DFT results

r2SCAN+U predicts that Ac4NiMn3O12 (I41/a) has a V/N of 12 Å³ per atom. r2SCAN meta-GGA predicts that the (10-3) surface of Mo<sub>4</sub>N<sub>8</sub>NbZr<sub>3</sub> (Pm) has a γ<sub>surf</sub> of 2.0 J m⁻². r2SCAN meta-GGA predicts that Mg3In2N4 (P21/c) (no spin) has a ΔE<sub>f</sub> of -0.5 eV atom⁻¹. the RPA on the bulk modulus (on r2SCAN's orbitals) gives SiW<sub>5</sub> (P4/nmm) a RPA bulk modulus of 314 GPa. diffusion Monte Carlo on cohesion (with LDA's fixed nodes) gives Se<sub>3</sub>Zr (P2<sub>1</sub>/m) an E<sub>coh</sub> (DMC) of 4.63 eV atom⁻¹. In the lab, Cu2GeS4Zn (orthorhombic, Pmn21) shows a density of 4.37 g/cm³. r2SCAN meta-GGA predicts that kesterite Cu<sub>2</sub>GeS<sub>4</sub>Zn has a mass per unit volume of 4.41 g/cm³, an energy relative to the most stable decomposition products of -6 meV/atom and a cohesive energy (E<sub>coh</sub>) of 3.69 eV atom⁻¹. r2SCAN+DMFT at 600 K with a fixed double counting gives MnNi<sub>8</sub>V<sub>3</sub> (Fmmm) (double counting: fixed, bands: r2scan, kelvin: 600) a spectral weight on magnetic ions normalised to the total at the poorer edge of the DMFT energy gap, assigned 0 if there is no gap or a broad band sets it of 0.00 %. r2SCAN+rVV10 predicts that Fe<sub>3</sub>Mn<sub>4</sub>Sb<sub>3</sub> (P-3m1) has a ΔE<sub>f</sub> of 0.0 eV atom⁻¹. r2SCAN+rVV10 gives CuHg3AlO5 (P-3m1) (remark: the magnetic order is undecided) a max. atomic moment of 0.33 μ_B, a μ_0M_s of 0.05 T, a magnitude of the spin polarization at the Fermi level of 37 % and a magnetic energy difference ΔE = E<sub>other</sub> − E<sub>FM</sub> (lowest-energy other order) of 0.0 meV per magnetic atom. r2SCAN meta-GGA predicts that Zn4Ge5As6Po (F-43m) has an elastic shear modulus of 37 GPa and a Young's modulus of elasticity of 93 GPa. r2SCAN+rVV10 predicts that AsBF<sub>6</sub> (P-1) has a mass per unit volume of 3.20 g/cm³, an energy relative to the most stable decomposition products of 17 meV/atom and a cohesive energy (E<sub>coh</sub>) of 4.47 eV atom⁻¹. r2SCAN+rVV10 predicts that Al<sub>2</sub>S<sub>6</sub>TaZn (Cm) has a ΔE<sub>f</sub> of -1.2 eV atom⁻¹.